{"formula": "zinc-blende cadmium selenide", "sg": "F-43m", "xc": "PET-MAD-S 1.6 (machine-learned potential)", "VRH Poisson's ratio": 0.357, "polycrystalline P-wave velocity [km s⁻¹]": 3.525, "speed of sound (shear waves, polycrystal) [km s⁻¹]": 1.662, "Debye temperature (elastic) [K]": 181.5, "expt.": "CdSe (P63mc): Poisson's ratio = 0.37, longitudinal speed of sound = 3.63 km/s, Debye temperature = 181 K; CdSe (hexagonal, class 6mm, P63mc): transverse speed of sound = 1540 m/s (piezoelectrically stiffened shear mode v4D)"}
{"formula": "cubic potassium lanthanum titanium oxide KLaTi2O6", "sg": "Fm-3m", "xc": "WC", "VRH Poisson's ratio": 0.251, "polycrystalline P-wave velocity [km s⁻¹]": 8.223, "speed of sound (shear waves, polycrystal) [km s⁻¹]": 4.740, "Debye temperature (elastic) [K]": 689.5}
{"formula": "zinc-blende aluminum phosphide", "sg": "F-43m", "xc": "GFN1-xTB (tight binding)", "VRH Poisson's ratio": 0.266, "polycrystalline P-wave velocity [km s⁻¹]": 7.168, "speed of sound (shear waves, polycrystal) [km s⁻¹]": 4.049, "Debye temperature (elastic) [K]": 482.1, "expt.": "Debye temperature = 687 K (300 K)"}
{"formula": "rock-salt cadmium oxide", "xc": "DFT-PBEsol", "VRH Poisson's ratio": 0.350, "polycrystalline P-wave velocity [km s⁻¹]": 5.051, "speed of sound (shear waves, polycrystal) [km s⁻¹]": 2.427, "Debye temperature (elastic) [K]": 346.4, "expt.": "Debye temperature = 450 K"}
{"formula": "cubic lanthanum yttrium selenide LaY3Se4", "sg": "Pm-3m", "xc": "DFT (LDA)", "VRH Poisson's ratio": 0.329}
{"formula": "zinc-blende GeSn", "xc": "DFT-PBEsol", "VRH Poisson's ratio": 0.257, "polycrystalline P-wave velocity [km s⁻¹]": 4.113, "speed of sound (shear waves, polycrystal) [km s⁻¹]": 2.352, "Debye temperature (elastic) [K]": 254.7}
{"formula": "TiRuRhAl", "sg": "P4mm", "xc": "DFT-PBEsol", "VRH Poisson's ratio": 0.289, "polycrystalline P-wave velocity [km s⁻¹]": 6.585, "speed of sound (shear waves, polycrystal) [km s⁻¹]": 3.586, "Debye temperature (elastic) [K]": 497.2}
{"formula": "cubic O6Sr2TeZn", "sg": "Fm-3m", "xc": "MACE-MPA-0 (machine-learned potential)", "VRH Poisson's ratio": 0.283, "polycrystalline P-wave velocity [km s⁻¹]": 5.863, "speed of sound (shear waves, polycrystal) [km s⁻¹]": 3.227, "Debye temperature (elastic) [K]": 453.6}